Computed values

At the r2SCAN+rVV10 level, a free-standing (011) film of 8 cation layers cut from polar orthorhombic (Pca21) Hf0.5Zr0.5O2 (polar axis c, Hf and Zr in alternate planes, with 3 HF taken up on each face per 37 Å² cell) (remark: not checked against measurements) shows an ECoN in cation layer 7 (numbered from the positive face of the polarization) of 6.6 and an ECoN in cation layer 8 (numbered from the positive face of the polarization) of 6.5.